At the DFT (LDA) level, Zr4H3F (No. 121) (remark: doubtful: it includes the strain energy of another functional's geometry) shows an energy of mixing from ZrH and ZrF in the P42/mmc structure of -15.17 meV/atom.